Computed values

## HfZrTa4Mo2C6 in Pm
DFT-r2SCAN results
average volume per atom: 12.4 A^3/atom

## TiCr5Tl2 in P-4m2
DFT-PBEsol results
average volume per atom: 14.3 A^3/atom

## ZnIn4P4Se in R3m, under biaxial strain of +1.6% in the (0001) plane
DFT-r2SCAN results
average volume per atom: 25.8 A^3/atom

## PbSnZnSe3 in I4mm, at 2 GPa
r2SCAN+rVV10 results
average volume per atom: 24.6 A^3/atom